First-principles data

rev-vdW-DF2 predicts that Pb2CGe (P3m1) has an electronic DOS in a window of about ±0.4 eV centered on the Fermi energy of 0.384 states/eV per atom.